DFT results

[PET-OMAD-S (machine-learned potential)] hexagonal SnCdTi4C2 (P-6m2), +2.4% (0001) biaxial strain, out-of-plane dimension fixed: strain energy per atom = 15.63 meV/atom, average in-plane stress (tensile positive) = 6.829 GPa
[SevenNet-l3i5 (machine-learned potential)] orthorhombic VCrO4 (Cmmm), under uniaxial strain of -3% in the [001] direction: strain energy per atom = 7.895 meV/atom, uniaxial normal stress (compression negative) = -8.469 GPa